DFT results

Q: What does PBEsol give for PdRu3Ge2Si2 in Pm (on the lattice of PdNi3Ge2Si2)?
A: The density of states within about 0.2 eV of the Fermi energy is 0.609 states/eV per atom.

Task: estimate the AM05 result for TaSi2CGe2 in P3m1.
Answer: density of states within about 0.2 eV of the Fermi energy 0.352 states/eV per atom

Task: estimate the r2SCAN result for a 2D sheet of ReSSe (with the lattice vectors of WSSe).
Answer: density of states within about 0.2 eV of the Fermi energy 0.338 states/eV per atom

Q: What does PBEsol give for Co4HfZrSi4 in C2/m (+3.6% shear strain between [001] and [010])?
A: The density of states within about 0.2 eV of the Fermi energy is 0.555 states/eV per atom.